Simulation summary

compound & space group & case & method & remark & A$_{iso}$(¹⁷⁷Hf) [MHz] & ¹⁷⁷Hf anisotropic hyperfine parameter b (A∥ = a + 2b) [MHz] \\
\hline
HfO$_{2}$ & Pca2$_{1}$, orthorhombic & defect pair of tantalum replacing hafnium and silicon replacing hafnium (TaHf–SiHf), charge -2, spin 1/2, about C1 symmetry, nucleus: Hf with 7 O at 2.05 to 2.30 Å, 3.47 Å from the atom with the most spin & r2SCAN on HSE06 geometries & hardly checked against measurements for such a metal; the electron may be partly the host's own; the isotropic part lacks core polarization & 11.6 & -0.24 \\